Q: What does BEEF-vdW give for In2PbI4 [C2/m] (remark: doubtful: it includes the strain energy of another functional's geometry)?
A: The heat of formation is -0.73 eV atom⁻¹.

Task: estimate the r2SCAN meta-GGA result for Mg2Sc2Pt3 [R-3m].
Answer: heat of formation -1.08 eV atom⁻¹

Task: estimate the RPA@r2SCAN result for Sc2O [P63mc].
Answer: heat of formation -2.03 eV atom⁻¹

Q: What does MS2 give for Ba₂InRh₃O₈ [R3m, No. 160] (remark: doubtful: it includes the strain energy of another functional's geometry)?
A: The heat of formation is -1.51 eV atom⁻¹.

Task: estimate the HSE06 hybrid DFT result for HfTi₂Ir₉ [P3̄m1, No. 164] (remark: doubtful: it includes the strain energy of another functional's geometry).
Answer: heat of formation -0.89 eV atom⁻¹

Task: estimate the r2SCAN meta-GGA result for BaMgAg₂In₂ [P3̄m1, No. 164].
Answer: heat of formation -0.34 eV atom⁻¹

Q: What does DFT-LDA give for Ta₂GeSi₃ [Amm2, No. 38] (remark: doubtful: it includes the strain energy of another functional's geometry)?
A: The heat of formation is -0.41 eV atom⁻¹.

Q: What does PET-OMat-S (machine-learned potential) give for FeCo₂Ni₅ [P2/m, No. 10]?
A: The heat of formation is -0.02 eV atom⁻¹.

Task: estimate the SevenNet-0 (machine-learned potential) result for In₄AlSb₃As₂ [Imm2, No. 44].
Answer: heat of formation -0.17 eV atom⁻¹

Task: estimate the SevenNet-0 (machine-learned potential) result for lanthanum orthoniobate (LaNbO₄) [Cmc2₁, No. 36].
Answer: heat of formation -3.10 eV atom⁻¹

Task: estimate the r2SCAN meta-GGA result for Sc₅InN₆ [P2/m, No. 10].
Answer: heat of formation -1.80 eV atom⁻¹

Task: estimate the PET-OMat-S (machine-learned potential) result for Hg₄S₃Te [Cm, No. 8].
Answer: heat of formation -0.11 eV atom⁻¹

Q: What does r2SCAN+rVV10+SOC give for PbBi2S4 [R-3m]?
A: The heat of formation is -0.43 eV atom⁻¹.

Q: What does GGA-PBEsol give for ReFeNi [P3m1, No. 156] (remark: not the ground state)?
A: The heat of formation is 0.16 eV atom⁻¹.

Q: What does r2SCAN+rVV10 give for BaSrAuGa [R3m, No. 160]?
A: The heat of formation is -0.55 eV atom⁻¹.

Task: estimate the HSE06 hybrid DFT result for MoSnS₃Se [C2/m, No. 12].
Answer: heat of formation -0.38 eV atom⁻¹